DFT results

At the optB88-vdW//r²SCAN+rVV10 level, the reaction [C5H14NSi]* + Cu(hfac)2 → hfac* + [C5H14NSi]Cu(hfac)* (Cu(hfac)2 = bis(hexafluoroacetylacetonato)copper) at a full inhibitor layer of (dimethylamino)trimethylsilane (bound by SiMe3(NMe2) → SiC5H14N* + ½ H2; 1.9 per nm²) on clean Ru(0001) (1.57 nm² cell) (remark: not checked against measurements; from a constrained structure, not a true saddle; the adsorbed precursor is ionized, so this holds only at about one per cell) shows an activation barrier (from the adsorbed state) of 0.92 eV.
At the optB88-vdW//r²SCAN+rVV10 level, the reaction Ru(CO)3(dmbd·H)* + H2 → RuH(CO)3* + dmbd·H2 on TiN(111), with a full layer of O in the places of the next N, and H on one O in three, carrying the product of O-H* + Ru(dmbd)(CO)3 → O-Ru(CO)3(dmbd·H)* (0.93 nm² cell) (remark: not checked against measurements; the reference surface relaxed to a lower form) shows a reaction energy (from the separated reactants to the separated products) of 0.40 eV.